Simulation summary

According to HSE06 on r2SCAN+rVV10 geometries, wurtzite ZnO (stress-free) (remark: not checked against measurements; the wurtzite cell's phonons weren't tested) has an energy relative to the rock-salt phase of -268.8 meV per formula unit. At the DFT-PBEsol level, wurtzite MgO with 4 Be for Mg in 16 formula units (lowest arrangement found, stress-free) (remark: not checked against measurements; the wurtzite cell's phonons weren't tested) shows an energy relative to the rock-salt phase of -18.2 meV per formula unit. At the DFT-PBEsol level, wurtzite CaO (stress-free) (remark: not checked against measurements; the wurtzite cell's phonons weren't tested) shows an energy relative to the rock-salt phase of 179.7 meV per formula unit. According to r2SCAN+rVV10, wurtzite MgO with 5 Be for Mg in 16 formula units (lowest arrangement found, stress-free) (remark: not checked against measurements; the rock-salt cell is probably only metastable; the wurtzite cell's phonons weren't tested) has an energy relative to the rock-salt phase of -45.2 meV per formula unit.